Calculated properties

compound, space group, functional, remark, formation energy [eV per atom]
Ag2In2S3Se, "C2, No. 5", MS0, doubtful: it includes the strain energy of another functional's geometry, -0.44
Au2ZnSiTe4, "I-4, No. 82", PBEsol+D3(BJ), -, -0.01
Ca2PI, P-3m1, DFT-PBEsol, -, -1.42
BaZn2Pb3S6, "C2/m, No. 12", DFT (LDA), doubtful: it includes the strain energy of another functional's geometry, -0.75